Calculated properties

Within DFT-PBE, the (110) surface of B2 YAu (space group Pm-3m) (12.7 Å film) is found to have a mean distance to the nearest neighbour of 3.033 Å, a distance between the film's outermost nuclei of 10.19 Å and a shortest distance between two atoms of 2.973 Å. The (001) surface of HfZr2N3 (space group I4/mmm) (6.9 Å film) was studied in DFT-PBE, where its mean distance to the nearest neighbour equals 2.226 Å, its distance between the film's outermost nuclei equals 4.704 Å and its shortest distance between two atoms equals 2.157 Å. Within DFT-PBE, a thin film exposing the (100) face of GaSn (roughly 11 Å in thickness, outermost Sn sites occupied by Si) is found to have a mean distance to the nearest neighbour of 2.722 Å, a height between the outermost atoms of 7.725 Å and a distance from a replaced site to the nearest atom of the rest of the film of 2.605 Å. Within DFT-PBEsol, a (11-20)-oriented In3GaP4 surface (space group R3m, rhombohedral) (10.2 Å thick) is found to have a mean distance to the nearest neighbour of 2.456 Å, a distance between the film's outermost nuclei of 8.829 Å and a shortest distance between two atoms of 2.315 Å. Within DFT-PBEsol, a (11-20)-oriented TiMoC surface (space group P3m1, trigonal) (6.0 Å thick) is found to have a mean distance to the nearest neighbour of 2.037 Å, a distance between the film's outermost nuclei of 4.484 Å and a shortest distance between two atoms of 1.971 Å. a (11-20)-oriented B4N2AsP surface (space group R3m, rhombohedral) (5.9 Å thick) was studied in DFT-PBE, where its mean distance to the nearest neighbour equals 1.595 Å, its distance between the film's outermost nuclei equals 5.949 Å and its shortest distance between two atoms equals 1.442 Å. a (110)-oriented rock-salt LaSe surface (12.7 Å thick) was studied in DFT (LDA), where its mean distance to the nearest neighbour equals 2.940 Å, its distance between the film's outermost nuclei equals 10.69 Å and its shortest distance between two atoms equals 2.858 Å. Within DFT-PBEsol, the (11-20) surface of wurtzite ZnTe (space group P63mc) (4.3 Å film) is found to have a mean distance to the nearest neighbour of 2.554 Å, a distance between the film's outermost nuclei of 2.576 Å and a shortest distance between two atoms of 2.554 Å.